1. Li2SrTe2 (P-3m1): PBEsol c13 19.62 GPa, c33 58.06 GPa, c44 20.70 GPa, Poisson's ratio (Hill) 0.245, speed of sound (longitudinal, polycrystalline) 3.667 km/s, v_t (polycrystal) 2.132 km/s
2. SnBi4S7 (P-3m1): rVV10 c13 24.97 GPa, c33 45.87 GPa, c44 23.53 GPa, Poisson's ratio (Hill) 0.257
3. Ca3S2Te (P-3m1, no. 164): PBEsol c13 34.82 GPa, c33 89.61 GPa, c44 42.76 GPa, Poisson's ratio (Hill) 0.229, speed of sound (longitudinal, polycrystalline) 5.389 km/s, v_t (polycrystal) 3.196 km/s
4. Y2PtZn (P4/mmm, no. 123): HSE06 c13 53.67 GPa, c33 108.6 GPa, c44 41.19 GPa, Poisson's ratio (Hill) 0.290, speed of sound (longitudinal, polycrystalline) 4.015 km/s, v_t (polycrystal) 2.184 km/s
5. Cu3NbSe3Te (R3m, no. 160): PBEsol c13 27.46 GPa, c33 72.03 GPa, c44 30.27 GPa, Poisson's ratio (Hill) 0.237, speed of sound (longitudinal, polycrystalline) 3.535 km/s, v_t (polycrystal) 2.074 km/s
6. VMn3In2C2 (P3m1, no. 156): PBEsol c13 100.3 GPa, c33 260.5 GPa, c44 94.52 GPa, maximum site-projected spin moment 2.062 μ_B, Poisson's ratio (Hill) 0.253, speed of sound (longitudinal, polycrystalline) 5.937 km/s
7. MgZr2Al (P4/mmm, no. 123): LDA c13 56.57 GPa, c33 135.8 GPa, c44 67.67 GPa, Poisson's ratio (Hill) 0.281, speed of sound (longitudinal, polycrystalline) 5.442 km/s, v_t (polycrystal) 3.002 km/s
8. CuAlSiSe4 (I-4, no. 82): HSE12 c13 33.73 GPa, c33 72.04 GPa, c44 39.10 GPa, Poisson's ratio (Hill) 0.230, speed of sound (longitudinal, polycrystalline) 4.269 km/s, v_t (polycrystal) 2.529 km/s